DFT results

PBE run on TaMoS4 (Pm) finished: D(E) averaged from about 0.2 eV below to about 0.2 eV above EF = 0.434 states/eV per atom
LDA run on Ge2NI (Pmn2_1), two-dimensional crystal, 1 ML finished: electron affinity = 4.5 eV
HSEsol run on CuNi2I6 (C2/m), two-dimensional crystal, 2-layer-thick film (remark: not the ground state) finished: theoretical bandgap energy = 0.0 eV
rSCAN run on hcp metallic rhodium finished: D(E) averaged from about 0.2 eV below to about 0.2 eV above EF = 1.593 states/eV per atom
HSE06@PBE run on vacancy-ordered double perovskite cesium hexachlorotellurate(IV) (Fm-3m), (111)-oriented surface, 18.1 Å thick layer finished: E_vac − E_VBM = 6.6 eV
vdW-DF2 run on elemental cadmium, (001)-oriented film, ca. 11 Å thick, outermost cadmium exchanged for manganese finished: vacuum work function = 3.5 eV
PBEsol run on Ge3C (R3m), neutral C vacancy, 28-atom cell, Ge-rich (remark: doubtful: it includes the strain energy of another functional's geometry) finished: ΔEf = -0.6 eV
HSE06@PBE run on disilver selenide (100) surface (Cmcm), 9.0 Å thick layer finished: E_vac − E_VBM = 6.0 eV